Computed values

LiMn2FeO6 in C2/m
functional: r²SCAN+U
bulk modulus: 75 GPa

Ca2MnN2 in C2/m
functional: r2SCAN meta-GGA
shear modulus: 50 GPa
Young's modulus: 125 GPa

Ba7Pt5 in C2/m
functional: r2SCAN meta-GGA
bulk modulus: 32 GPa

CaRe8Ru47 in P-6m2
functional: r2SCAN meta-GGA
energy above competing phases: 54 meV/atom
states at Fermi level: 0.79 per eV per atom

CaMgGe3 in Pm-3n, (210) surface
functional: r2SCAN meta-GGA
remark: perhaps lowered by a distortion
surface energy: 0.44 J/m2

Co8Ir15Zn9(0001) surface in P3m1, slab: large
functional: r2SCAN meta-GGA
adsorption energy of N by r2SCAN: -0.78 eV
adsorption energy of O by r2SCAN: 0.15 eV
adsorption energy of N less that of O by r2SCAN: -0.92 eV

V3N2 in R-3c
functional: r2SCAN meta-GGA
volume: 9.7 Å³/atom

Zr5Ta4C5N4 in I4/mmm, dilute Cu impurity
functional: r2SCAN meta-GGA
heat of solution of Cu: 1.66 eV
heat of solution of Cu at saturation: 1.66 eV
change of volume by one atom of Cu: 1.1 Å³
excess of the heat at saturation over that from the element: 0.00 eV

Cs2Mg3Te4 in Ibam
functional: r²SCAN+rVV10
net magnetic moment: 0.00 μB/atom

YScN2 in R-3m
functional: an optimally tuned hybrid with spin-orbit coupling
calculated band gap: 0.75 eV

orthorhombic ZnSiN2 in Pna21, silver in an interstitial position
functional: the study of a defect (r²SCAN, against HSE06's band edges)
defect's formation energy in mid-gap, under the growth that favours it: 6.64 eV
mid-gap cost of interstitial Ag from its element: 6.64 eV

GaVO4 in C2/m
functional: r2SCAN meta-GGA
density: 4.49 g/cm³
cohesive energy: 5.45 eV/atom